Simulation summary

1. RhO(hfac) adsorbed on Rh(111), hfac: hexafluoroacetylacetonate: rev-vdW-DF2 shortest bond from adsorbate Rh to surface Rh 2.53 Å, shortest bond from adsorbate O to surface Rh 2.02 Å, shortest bond from adsorbate C to surface Rh 2.17 Å, longest Rh-O bond length within the adsorbate 2.10 Å, longest O-C bond length within the adsorbate 1.39 Å, longest C-C bond length within the adsorbate 1.55 Å
2. In(101) [I4/mmm], body-centred tetragonal structure, 16.3 Å slab, relaxed in the 1×1 cell, cut between atomic planes 2.72 Å apart: r²SCAN (remark: in r2SCAN the structure is unstable, or nearly so, even before it's strained) work function 4.0 eV; vs measured: In (I4/mmm): work function 4 eV
3. LiTaO3 [R3c], LiNbO3-type structure, in uniaxial strain normal to (10-10), lateral lattice held: r²SCAN stiffness of the softest long-wavelength acoustic wave (at 7.5% tensile strain) 25.6 GPa
4. wurtzite ZnO containing 8.33 at.% magnesium relative to total cations, stress-free, one quasi-random Zn44Mg4O48 cell, uniform polarization reversal through the layered hexagonal structure: HSE06 on r²SCAN+rVV10 geometries (remark: not checked against measurements) switching barrier 116.0 meV per formula unit
5. monoclinic ZrO2 [P21/c], vacancy of Zr, net spin 0 μB at charge 0 and 1 μB at charge -1: r²SCAN (remark: this method missed its lab check) transition level above valence band (0/-1) 1.12 eV, transition level below conduction band (0/-1) 3.03 eV
6. α-Al2O3, Fe on the Al site, charge +1, spin 1, about C1 symmetry, nucleus: O with 1 Fe at 1.87 Å and 3 Al at 1.88 to 2.03 Å, 1.87 Å from the atom with the most spin, the lower in isotropic coupling's size of 2 such: HSE06 isotropic ¹⁷O hyperfine coupling a -0.49 MHz, axial ¹⁷O hyperfine coupling b (A∥ = a + 2b) 4.75 MHz, quadrupole coupling eQVzz/h of ¹⁷O -5.10 MHz, field-gradient asymmetry η 0.74, net spin on the atom (in its Voronoi cell) 0.001 electrons, net p spin on the atom (in its PAW sphere) -0.005 electrons
7. an isolated pair of neutral Ga and Ir atoms, lowest electronic state found, classical scattering by the repulsive part of the potential, by centre-of-mass energy: scalar-relativistic r²SCAN (remark: not checked against measurements) momentum-transfer cross section (at 100 eV) 4.52 Å², momentum-transfer cross section (at 300 eV) 2.93 Å², momentum-transfer cross section (at 1000 eV) 1.67 Å², momentum-transfer cross section (at 3000 eV) 0.944 Å²
8. reaction Ta((CH3)3CN)(N(CH3)2)* → Ta((CH3)3CN)* + N(CH3)2* on Si-terminated TaSi2(10-12): harmonic transition-state theory on optB88-vdW//rev-vdW-DF2 (remark: the same calculation in rev-vdW-DF2 missed its lab check on barriers; the barrier may be too low, as DFT didn't follow the whole path) log10 of the forward rate constant in s⁻¹ (200 °C) -0.7, log10 of the forward rate constant in s⁻¹ (300 °C) 1.6, log10 of the forward rate constant in s⁻¹ (400 °C) 3.1, log10 of the backward rate constant in s⁻¹ (300 °C, per site at unit coverages) 7.0